Sc<sub>2</sub>AlN<sub>3</sub> in P-3m1 (-1.2% uniaxial strain along [0001]) was studied in DFT-PBE, where its calculated minimum vertical band gap equals 1.808 eV.
A free-standing 2D crystal of MoS<sub>2</sub> (+1.2% biaxial strain in its plane) was studied in revPBE, where its calculated minimum vertical band gap equals 1.548 eV.